CoSi2 in Fm-3m, suspended 0.6 nm diameter [100]-oriented nanowire, modeled as a periodic Co4Si8 cell of 12 atoms by r2SCAN (remark: partly reconstructed from the ideal cut; magnetic here, unlike the bulk, perhaps spuriously; another spin state competes; another spin state is nearly tied, and may conduct very differently) -> min. on-site moment μ_min (negative if antiparallel to μ_max) -0.45 μ_B